Computed values

Task: estimate the optB88-vdW result for Mg2CdWSe6 (No. 44) (remark: doubtful: the gap is so narrow that the bands may be inverted).
Answer: harmonic mean of the directional hole effective masses 0.430 m_0